α-SnO (P4/nmm), K on Sn's site next to interstitial H, charge 0, C1 but nearly Cs symmetry; HSE06 at r2SCAN's lattice (remark: the structure may be metastable in r2SCAN); d(H–O) at the defect: 0.977 Å